DFT results

Within TASK on r2SCAN+rVV10 geometries, an MFM capacitor at V = 0 (film: Pca21 Hf0.5Zr0.5O2 (001), both electrodes: TiN (111) with Ti termination) (ordered-alloy film 8 cation planes thick, rock-salt TiN strained to match it, abrupt single-domain model, polarization from the cubic fluorite reference, top interface with Ru taking the metal sites of the electrode's first plane, P pointing toward the top interface) (remark: the same calculation in HSE06 missed its lab check) is found to have an electron Schottky barrier height with polarization pointing away from the interface of 1.43 eV, an n-type Schottky barrier with polarisation pointing towards the interface of 3.08 eV, a p-type Schottky barrier with polarisation pointing away from the interface of 3.97 eV and a φBp at the interface where P points from the film into the electrode of 2.32 eV.